First-principles data

orthorhombic barium palladium silicide Ba2Pd2Si [Fdd2] / r2SCAN meta-GGA (remark: metallic, and in good metals electrons carry most of the heat) / K/μ: 2.87 / compressional wave velocity: 3.27 km/s / transverse elastic wave velocity v_t: 1.60 km/s / Debye sound velocity v_D: 1.79 km/s / Debye characteristic temperature: 180 K / κ_min: 0.41 W m-1 K-1
orthorhombic Zn3As2O6 [Pbam] / r2SCAN meta-GGA / K/μ: 2.77 / compressional wave velocity: 4.33 km/s / transverse elastic wave velocity v_t: 2.14 km/s / Debye sound velocity v_D: 2.40 km/s / Debye characteristic temperature: 286 K / κ_min: 0.76 W m-1 K-1
orthorhombic europium silver silicide Eu2AgSi3 [Fddd] / r2SCAN meta-GGA (remark: metallic, and in good metals electrons carry most of the heat) / K/μ: 1.36 / compressional wave velocity: 4.64 km/s / transverse elastic wave velocity v_t: 2.83 km/s / Debye sound velocity v_D: 3.12 km/s / Debye characteristic temperature: 331 K / κ_min: 0.72 W m-1 K-1
hexagonal Ca7H12Cl2 [P-6] / r2SCAN meta-GGA / K/μ: 1.32 / compressional wave velocity: 6.70 km/s / transverse elastic wave velocity v_t: 4.11 km/s / Debye sound velocity v_D: 4.54 km/s / Debye characteristic temperature: 574 K / κ_min: 1.5 W m-1 K-1
LaAl8 [I4/mmm] / r2SCAN meta-GGA (remark: metallic, and in good metals electrons carry most of the heat) / K/μ: 2.66 / compressional wave velocity: 5.32 km/s / transverse elastic wave velocity v_t: 2.66 km/s / Debye sound velocity v_D: 2.99 km/s / Debye characteristic temperature: 334 K / κ_min: 0.84 W m-1 K-1
rhombohedral Pd-Zn-Al compound Pd4ZnAl3 [R-3m] / r2SCAN meta-GGA (remark: metallic, and in good metals electrons carry most of the heat) / K/μ: 3.21 / compressional wave velocity: 5.31 km/s / transverse elastic wave velocity v_t: 2.49 km/s / Debye sound velocity v_D: 2.81 km/s / Debye characteristic temperature: 345 K / κ_min: 0.98 W m-1 K-1
HfZrTiZn [P4mm] / r2SCAN meta-GGA (remark: metallic, and in good metals electrons carry most of the heat) / K/μ: 2.02 / compressional wave velocity: 4.64 km/s / transverse elastic wave velocity v_t: 2.53 km/s / Debye sound velocity v_D: 2.83 km/s / Debye characteristic temperature: 314 K / κ_min: 0.75 W m-1 K-1
hexagonal Zr-Rh-Ga compound Zr3Rh2Ga4 [P-6] / r2SCAN meta-GGA (remark: metallic, and in good metals electrons carry most of the heat) / K/μ: 2.77 / compressional wave velocity: 5.15 km/s / transverse elastic wave velocity v_t: 2.55 km/s / Debye sound velocity v_D: 2.86 km/s / Debye characteristic temperature: 330 K / κ_min: 0.86 W m-1 K-1